Formula  Case  Method  Remark  Result
polar orthorhombic (Pca21) Hf0.5Zr0.5O2 with Be on 3.12% of the cation sites and compensating vacancies on 1.56% of the O sites  (001) film, equibiaxial strain +2%, one SQS realization, cell contents Zr16Hf15BeO63  LDA  not checked against measurements  mean static permittivity (at fixed strain) 24.4; static permittivity normal to the film (at fixed strain) 24.8; mean optical permittivity 5.23; static permittivity along the long axis a (at fixed strain) 20.9; static permittivity along b (at fixed strain) 27.5; static permittivity along the polar axis c (at fixed strain) 24.8
monoclinic (P21/c) ZrO2 with Ca on 3.12% of the cation sites and compensating vacancies on 1.56% of the O sites  clamped to the polar phase's (001) plane at +3% biaxial strain, in its own lowest orientation, one quasi-random Zr31CaO63 cell  PBEsol  not checked against measurements  mean static permittivity (at fixed strain) 20.8; static permittivity normal to the film (at fixed strain, with its long axis in the film's plane and its twofold axis in the film's plane) 22.7; mean optical permittivity 5.20; lowest principal static permittivity (at fixed strain) 17.8; middle principal static permittivity (at fixed strain) 21.8; highest principal static permittivity (at fixed strain) 22.8
monoclinic (P21/c) HfO2 with Eu on 6.25% of the cation sites and compensating vacancies on 1.56% of the O sites  stress-free, one quasi-random Hf30Eu2O63 cell  r2SCAN+rVV10  -  mean static permittivity (at fixed strain) 17.2; lowest principal static permittivity (at fixed strain) 14.5; middle principal static permittivity (at fixed strain) 17.8; highest principal static permittivity (at fixed strain) 19.4
monoclinic (P21/c) ZrO2 where Nb occupies 12.5% of the cation sites and N occupies 6.25% of the anion sites  unstressed, disorder represented by a single Zr28Nb4O60N4 quasirandom cell  PBEsol  -  mean static permittivity (at fixed strain) 22.8; lowest principal static permittivity (at fixed strain) 18.0; middle principal static permittivity (at fixed strain) 24.7; highest principal static permittivity (at fixed strain) 25.9
periodic (001) heterostructure of alternating SrTiO3 and BaTiO3 perovskite layers  2 and 2 cation planes in turn, stress-free, space group Cm, pseudocubic axes a ≤ b, single domain at 0 K and fixed strain  PBEsol  the same calculation in r2SCAN+rVV10 missed its lab check; functionals disagree over twofold along one direction; the cell is polar, so this may be a frozen ferroelectric's response; its symmetry isn't settled; omits the quantum motion that keeps real SrTiO3 non-polar  mean static permittivity 106; static permittivity normal to the layers 84.7; static permittivity along a 116; static permittivity along b 116; static permittivity along c 84.6
P21/c Hf0.5Zr0.5O2 with 6.25% of the cations replaced by Ba and 12.5% by Ta  unstressed, disorder represented by a single Hf13Zr13Ta4Ba2O64 quasirandom cell  LDA  -  mean static permittivity (at fixed strain) 21.1; lowest principal static permittivity (at fixed strain) 16.6; middle principal static permittivity (at fixed strain) 22.6; highest principal static permittivity (at fixed strain) 23.9
charge-compensated Sr-doped tetragonal Hf0.5Zr0.5O2 (P42/nmc) with Sr on 3.12% of cation sites and vacancies on 1.56% of O sites  film constrained in plane to the (001) net of the polar phase, biaxially strained by -3%, own lowest-energy orientation, alloy modeled by one Zr16Hf15SrO63 SQS  r2SCAN  the same calculation in r2SCAN+rVV10 missed its lab check; the tetragonal cell is distorted, and is tetragonal only on average; the atoms moved further after the cell was relaxed, which leaves some stress  mean static permittivity (at fixed strain) 34.8; static permittivity normal to the film (at fixed strain, with its fourfold axis along the film's normal) 21.1; lowest principal static permittivity (at fixed strain) 21.1; middle principal static permittivity (at fixed strain) 39.5; highest principal static permittivity (at fixed strain) 43.8
monoclinic (P21/c) HfO2 with Ti on 6.25% of the cation sites  stress-free, one quasi-random Hf30Ti2O64 cell  r2SCAN+rVV10  -  mean static permittivity (at fixed strain) 18.5; lowest principal static permittivity (at fixed strain) 14.8; middle principal static permittivity (at fixed strain) 19.3; highest principal static permittivity (at fixed strain) 21.4
monoclinic (P21/c) ZrO2 with Ta on 12.5% of the cation sites and compensating vacancies on 3.12% of the cation sites  stress-free, one quasi-random Zr27Ta4O64 cell  r2SCAN  -  mean static permittivity (at fixed strain) 20.9; lowest principal static permittivity (at fixed strain) 17.1; middle principal static permittivity (at fixed strain) 21.8; highest principal static permittivity (at fixed strain) 23.8
polar orthorhombic (Pca21) ZrO2 with Ba on 3.12% of the cation sites and compensating vacancies on 1.56% of the O sites  (111) film at +2% biaxial strain, one quasi-random Zr31BaO63 cell  LDA  not checked against measurements  mean static permittivity (at fixed strain) 27.2; static permittivity normal to the film (at fixed strain) 26.0; mean optical permittivity 5.45; static permittivity along the long axis a (at fixed strain) 23.1; static permittivity along b (at fixed strain) 28.8; static permittivity along the polar axis c (at fixed strain) 29.7
polar orthorhombic (Pca21) ZrO2 with Si on 6.25% of the cation sites and uncompensated vacancies on 1.56% of the O sites  stress-free, one quasi-random Zr30Si2O63 cell  r2SCAN+rVV10  not checked against measurements  mean static permittivity (at fixed strain) 25.1; mean optical permittivity 5.14; static permittivity along the long axis a (at fixed strain) 19.8; static permittivity along b (at fixed strain) 27.0; static permittivity along the polar axis c (at fixed strain) 28.4
orthorhombic Pca2_1 HfO2 with Al and Gd on 3.12% and 3.12% of the cation sites and compensating V_O on 1.56% of the O sites  unstressed, disorder represented by a single Hf30AlGdO63 quasirandom cell  r2SCAN  -  mean static permittivity (at fixed strain) 21.9; static permittivity along the long axis a (at fixed strain) 18.8; static permittivity along b (at fixed strain) 23.7; static permittivity along the polar axis c (at fixed strain) 23.1
polar Pca2₁ ZrO2 with cation-site fractions of 6.25% La and 6.25% Nb  (001) film, equibiaxial strain 0%, one SQS realization, cell contents Zr28La2Nb2O64  LDA  not checked against measurements  mean static permittivity (at fixed strain) 27.2; static permittivity normal to the film (at fixed strain) 29.0; mean optical permittivity 5.58; static permittivity along the long axis a (at fixed strain) 22.9; static permittivity along b (at fixed strain) 29.6; static permittivity along the polar axis c (at fixed strain) 29.0
Ga-substituted rutile TiO2 (8-f.u. supercell, 2 Ga_Ti, 1 oxygen vacancy)  pseudomorphic (101) film on MoO2, lowest-energy arrangement identified, space group P1, parent rutile axes, single-domain constant-strain response at 0 K  r2SCAN+rVV10 with PBEsol's Born charges and ε∞  this method missed its lab check; for one orientation of the dopants; undoped rutile TiO2 comes out much too soft  mean static permittivity 76.1; static permittivity normal to the film 48.9; static permittivity along a 59.6; static permittivity along b 116; static permittivity along c 53.0
rock-salt MgO with 1 Ba for Mg in 16 formula units  stress-free, space group Im-3m, pseudocubic axes a ≤ b ≤ c, single domain at 0 K and fixed strain  LDA  the same calculation in r2SCAN+rVV10 missed its lab check; r2SCAN+rVV10 misses the rise in permittivity seen in real (Be,Mg)O films  mean static permittivity 19.9; static permittivity along a 19.9; static permittivity along b 19.9; static permittivity along c 19.9
N-substituted m-phase HfO2 (P21/c) with an anion-site N fraction of 3.12% and a compensating O-vacancy fraction of 1.56%  in-plane lattice fixed to that of the (111)-oriented polar phase under 0% biaxial strain, own lowest-energy orientation, Hf32O61N2 supercell  LDA  not checked against measurements; the monoclinic phase is strongly distorted  mean static permittivity (at fixed strain) 22.5; static permittivity normal to the film (at fixed strain, with its long axis at about 55° to the film's normal, its twofold axis at about 55° to the film's normal and the normal within its acute angle) 20.9; mean optical permittivity 5.06; lowest principal static permittivity (at fixed strain) 15.8; middle principal static permittivity (at fixed strain) 22.2; highest principal static permittivity (at fixed strain) 29.6